Calculated properties

Ru2CoAl2 (I4/mmm) by TASK -> net moment 0.69 μB/atom
Cu4Pt3 (#160), under biaxial strain of +1.5% in the (10-10) plane by PBEsol -> volume 13.4 Å³/atom
TiCu3Nb2 (#194) by vdW-DF2 -> computed band gap 0.00 eV
La2RbCsO4 (#187) by DD-RSH-CAM -> onset of strong absorption (10 per μm) 6.627 eV, reflectance at 589 nm 8.645 %, refractive index at 589 nm 1.833, extinction coefficient at 589 nm 0.000, refractive index at 193 nm 2.265, extinction coefficient at 193 nm 0.094
C4H8N10O8 (#2), under biaxial strain of -1.6% in the (010) plane by ωB97X -> computed band gap 8.56 eV
MgBeO2 (#122) by r2SCAN -> bulk modulus 165 GPa
Ga4CuCo2Ir (#166) by MACE-MPA-0 (machine-learned potential) -> lowest optical phonon at the zone centre (negative if imaginary) 49.83 cm⁻¹
ordered Al0.5Ga0.5N (#156) by LAK -> hole mass (harmonic mean over directions) 0.737 m_e
Cu3CoNi4O8 (#166) by CHGNet 0.3.0 (machine-learned potential) -> shear modulus (Hill average) 20.82 GPa, Young's modulus (Hill average) 59.83 GPa, elastic constant C11 153.7 GPa, elastic constant C12 116.2 GPa, elastic constant C13 176.0 GPa, elastic constant C33 443.8 GPa
AlIn3NSb3 (#156) by LAK -> computed band gap 0.00 eV
GaCd2CuS4 (#31) by mBJ -> computed smallest direct gap 1.510 eV
Cd2Hg2Te3S (P1), -1% uniaxial strain along [001] by PBEsol (remark: doubtful: it relaxed to a cell whose proportions differ from the given one's by over 8%) -> volume 31.8 Å³/atom